Simulation summary

Q: What does r²SCAN give for ordered ScHf0.5Ti0.5P2 (space group No. 10)?
A: The stiffness matrix element C46 is 29.4 GPa.

Q: What does r2SCAN+rVV10 give for C12H10CuN2O8 (space group No. 2)?
A: The Cu-site Vzz is -11.7 ×10²¹ V/m², the EFG asymmetry parameter η at the Cu site is 0.32, the Cu NQCC (absolute value) is 62.5 MHz and the frequency of the uppermost Cu NQR line is 31.8 MHz.

Q: What does r²SCAN give for Sc3Hf2NbN6 (space group C2/m)?
A: The density of states at the Fermi energy including spin-orbit interaction is 0.32 per eV per atom and the E_coh with spin-orbit coupling is 6.91 eV/atom.

Q: What does r²SCAN give for AlHf2Si3 (space group No. 38)?
A: The ε″ (interband, 0.5 eV) is 34, the ε″ (interband, 0.75 eV) is 29, the ε″ (interband, 1 eV) is 29, the ε″ (interband, 1.25 eV) is 27, the ε″ (interband, 1.5 eV) is 24 and the ε″ (interband, 2 eV) is 20.

Q: What does r²SCAN give for Mg2SrZn6 (space group No. 71)?
A: The stiffness matrix element C11 is 39.7 GPa, the stiffness matrix element C12 is 29.7 GPa, the stiffness matrix element C13 is 54.3 GPa, the stiffness matrix element C22 is 55.7 GPa, the stiffness matrix element C23 is 35.7 GPa and the stiffness matrix element C33 is 106 GPa.

Q: What does r²SCAN give for Hf11N12 (space group No. 2)?
A: The Hf-5d N(EF) per eV per Hf atom is 0.36 and the N-2p N(EF) per eV per N atom is 0.080.

Q: What does r²SCAN give for In2O4Ra (space group No. 11)?
A: The electron DOS effective mass is 0.29 m_e, the effective density of states in the conduction band at 300 K is 3.9e+18 cm^-3, the splitting between the lowest and second-lowest conduction bands is 2.08 eV, the hole effective mass mh* is 2.6 m_e, the hole density-of-states effective mass is 5.3 m_e and the VB effective density of states at 300 K is 3e+20 cm^-3.

Task: estimate the r²SCAN result for KO8S2Sb (space group No. 14).
Answer: volume 14 A^3/atom

Task: estimate the r2SCAN+rVV10 result for Rb3Ag2PdBr9 (space group P-3m1).
Answer: Ag-4d N(EF) per eV per Ag atom 0.29, Pd-4d N(EF) per eV per Pd atom 0.47 and Br-4p N(EF) per eV per Br atom 0.23

Q: What does r²SCAN give for AlIrMgZr (space group No. 216)?
A: The E_coh with spin-orbit coupling is 5.04 eV/atom.

Task: estimate the r²SCAN result for Ba2F8Pb (space group No. 8).
Answer: formation energy per atom -3.3 eV/atom

Task: estimate the r2SCAN+rVV10 result for CsNiThSe3 (space group P-1).
Answer: electron DOS effective mass 7.8 m_e, effective density of states in the conduction band at 300 K 5.5e+20 cm^-3, energy separation to the next conduction band of the same spin 0.07 eV, hole effective mass mh* 8.1 m_e, hole density-of-states effective mass 8.9 m_e and VB effective density of states at 300 K 6.7e+20 cm^-3

Q: What does r2SCAN+U+rVV10 give for Cl3H4MnN (space group No. 14)?
A: The formation energy per atom is -1.0 eV/atom.

Task: estimate the r²SCAN result for MoPRu (space group No. 189).
Answer: ε″ (interband, 3 eV) 22 and ε″ (interband, 5 eV) 13

Q: What does HSE06 give for AlGaSe2Te2Zn (space group No. 1)?
A: The calculated energy band gap is 2.4 eV.

Q: What does r²SCAN give for Ga5Pd3Y2 (space group No. 36)?
A: The formation energy per atom is -0.8 eV/atom.

Task: estimate the r²SCAN result for Al3AuSc2 (space group No. 166).
Answer: Re(ε) at 633 nm -4.5 and imaginary permittivity ε″ at 633 nm 18

Task: estimate the r²SCAN result for the 99Ru Mössbauer spectrum of RuTm3 (space group No. 62).
Answer: ruthenium isomer shift referenced to metallic ruthenium 0.29 mm/s, quadrupole coupling eQV_zz at the Ru site 0.41 mm/s, Ru-site Vzz 5.35 ×10²¹ V/m² and EFG asymmetry parameter η at the Ru site 0.14

Task: estimate the r2SCAN+U shifted to the HSE06 gap result for Mo2O12P3 (space group No. 2).
Answer: calculated E_onset − Eg 0.00 eV, lowest photon energy with direct absorption coefficient α_dir ≥ 10 μm⁻¹ 1.74 eV, absorption coefficient at 589 nm from direct transitions 1.7 per μm and ideal PCE at 0.5 μm absorber thickness (direct transitions only) 22.4 %

Q: What does r2SCAN+U give for AgCrNpO6 (space group P-31c)?
A: The magnetization is 0.21 T and the spin polarization of the density of states at the Fermi level is 100 %.

Q: What does r²SCAN give for B3Ba5HO9 (space group No. 20)?
A: The electron band mass is 2.00 m_e.

Q: What does r²SCAN give for AuF6NaRb2 (space group No. 87)?
A: The electron DOS effective mass is 12 m_e, the effective density of states in the conduction band at 300 K is 9.9e+20 cm^-3, the splitting between the lowest and second-lowest conduction bands is 4.05 eV, the hole effective mass mh* is 7.8 m_e, the hole density-of-states effective mass is 21 m_e and the VB effective density of states at 300 K is 2.4e+21 cm^-3.

Task: estimate the r²SCAN result for Ca2RuInN (space group P4/mmm).
Answer: B0 84 GPa

Task: estimate the r²SCAN result for Hf6PtSb2 (space group No. 189).
Answer: mean Bader charge on hafnium atoms 1.07 e, mean Bader charge on platinum atoms -2.69 e and mean Bader charge on antimony atoms -1.86 e